## the gas-phase reaction Cu(acac)(CO) → Cu(acac) + CO, acac: acetylacetonato
PBE0-D3(BJ) results
length of the Cu-C bond to the dissociating ligand before dissociation: 1.765 angstrom
total Wiberg-Mayer bond order to the dissociating ligand: 0.75
inverse compliance constant of the breaking bond: 277 N/m
q_Bader(leaving ligand) in the reactant: -0.10 e
electronic dissociation energy with fragments kept at their geometries in the reactant: 185 kJ/mol

## the gas-phase reaction Cu(nacnac)(CO) → Cu(nacnac) + CO, nacnac: N,N'-dimethyl-2,4-pentanediiminato
PBE0-D3(BJ) results
length of the Cu-C bond to the dissociating ligand before dissociation: 1.768 angstrom
total Wiberg-Mayer bond order to the dissociating ligand: 0.74
inverse compliance constant of the breaking bond: 272 N/m
q_Bader(leaving ligand) in the reactant: -0.17 e
electronic dissociation energy with fragments kept at their geometries in the reactant: 181 kJ/mol